With HSE06, we obtain for a (11-20)-oriented trigonal BiCoTlCl6 surface [#149] (13.4 Å slab) an EA of 3.49 eV. Calculations on neutral interstitial H (H_i) in trigonal PdIrBaO6 [#149] (27 atoms per supercell, pure elements as reference) with MACE-MPA-0 (machine-learned potential) yield a formation energy of -1.17 eV. With r2SCAN, we obtain for the (010) surface of Sc2Mn2Ga2C [C2/m] (6.6 Å film) (remark: doubtful: the reference from which the result counts may be unsound) an E_surf of 1.55 J m-2. With r2SCAN, we obtain for tetragonal NiHfGe2 [#129] an a of 3.793 angstrom and a c of 8.777 angstrom. Calculations on Y incorporated on the Zr sublattice (YZr) in monoclinic ZrRb2Cl4Br2 [#12] (1/4 substitution) with HSE06 (remark: doubtful) yield a net spin magnetisation per cell of 1 Bohr magnetons. With TM, we obtain for monoclinic InZnBa [#12] (remark: doubtful: it includes the strain energy of another functional's geometry) a formation energy of -0.30 eV per atom. Calculations on a (110)-oriented cubic HoOH surface [#216] (3.7 Å slab) with PBEsol yield a net magnetic moment μ of 1.33 μB per atom. With PET-OMat-S (machine-learned potential), we obtain for orthorhombic yttrium nickelate perovskite a volume per atom of 10.9 A^3/atom. Calculations on Ta2NbRu2Cu [P4mm] with r2SCAN+SOC (remark: doubtful: it includes the strain energy of another functional's geometry) yield a formation energy of -0.18 eV per atom. With r2SCAN+SOC, we obtain for hexagonal Pb4Th5 [#193] a DOS within ~0.4 eV of E_F of 0.772 states/eV per atom. With r2SCAN, we obtain for W substituting for Fe in FeIr3 [P4/mmm] (1 in 8) a DOS within ~0.4 eV of E_F of 0.850 states/eV per atom, a spin polarisation near the Fermi level of 3.07 %, a net spin magnetisation per cell of 3.706 Bohr magnetons and a maximum site-projected spin moment of 3.276 Bohr magnetons. Calculations on trigonal NbZr2Hf2S10 [#164] with r2SCAN-L yield a DOS within ~0.4 eV of E_F of 0.203 states/eV per atom. With PBEsol, we obtain for Ag substituting for Rh in RhAl5 [I4/mcm] (25% Ag) a DOS within ~0.4 eV of E_F of 0.315 states/eV per atom. Calculations on the (11-20) surface of Y2CS [P63/mmc] (7.3 Å film) with r2SCAN+rVV10 (remark: doubtful: it includes the strain energy of another functional's geometry) yield an E_surf of 1.69 J m-2. With optB88-vdW, we obtain for a neutral Sn-on-Pd antisite in Ca2RhPdSn4 [Amm2] (32-atom cell, from the pure elements) (remark: doubtful: it includes the strain energy of another functional's geometry) a formation energy of 2.13 eV. With r2SCAN, we obtain for Li incorporated on the Pb sublattice (LiPb) in rocksalt lead(II) selenide [#225] (1/16 substitution) an a of 6.132 angstrom, an average distance from the impurity site to the 6 nearest atoms of 2.995 angstrom and a relative variation of the volume per atom of -2.183 %. Calculations on neutral interstitial Kr (Kr_i) in triclinic Y5TeSe5 [#2] (33 atoms per supercell, pure elements as reference) with LDA (remark: doubtful: it includes the strain energy of another functional's geometry) yield a formation energy of 1.55 eV. Calculations on HfGaF5 [C2/c] with DD-RSH-CAM yield a calculated widest DOS gap near the Fermi level E_F of 7.076 eV and a calculated gap between the highest occupied and lowest unoccupied levels of 7.076 eV. Calculations on tetragonal La8Ge5Te [#82] with WC yield a DOS within ~0.4 eV of E_F of 0.729 states/eV per atom. Calculations on a neutral Au-on-Pd antisite in Pd2Au [I4/mmm] (27-atom cell, Pd-rich) with PBEsol yield a formation energy of 0.05 eV. With PBEsol, we obtain for CaLa [P4/nmm] (remark: doubtful) a ⟨v_F⟩ of 2.807 10⁵ m/s. With MS0, we obtain for zincblende gallium(III) antimonide a calculated gap between the highest occupied and lowest unoccupied levels of 0.177 eV. Calculations on a (010)-oriented orthorhombic CuNiYLa surface [#38] (3.8 Å slab) with r2SCAN yield an E_surf of 1.07 J m-2. Calculations on tetragonal Co4MnGe6 [#121] with r2SCAN yield a DOS within ~0.4 eV of E_F of 0.336 states/eV per atom, a spin polarisation near the Fermi level of -9.02 % and a maximum site-projected spin moment of 4.365 Bohr magnetons.